DFT results

α-cristobalite SiO2(101) with 4.9 single silanols per nm², N atom (in C4H13N2O3Si; bonded to 2 C and Si; accepting an H bond from O) of the adsorbed product of the step O-SiH(NMe2)2* + O3 → O-Si(NMe2)2(OOOH)* (earlier: SiH(NMe2)3 binds at O-H and loses NMe2 as HNMe2), coverage 0.61 per nm²; r²SCAN+rVV10 (remark: the product may have lower forms); r(N-C) 1.47 Å; r(N-Si) 1.73 Å; H···acceptor distance of the hydrogen bond accepted from O 1.67 Å; height h above the top non-H atom of the adsorbate-free slab 1.7 Å
Al(111) surface, no adsorbates or surface termination groups, reaction TiCl4 → TiCl3* + Cl* (dissociative adsorption), 1.10 nm² cell; r²SCAN+rVV10 (remark: a structure isn't fully relaxed); zero-point vibrational energy (ZPVE) correction to the barrier height, measured from the adsorbed state -0.01 eV; zero-point energy correction to the transition-state energy relative to the separated reactants -0.02 eV; ΔZPE_ads before reaction 0.00 eV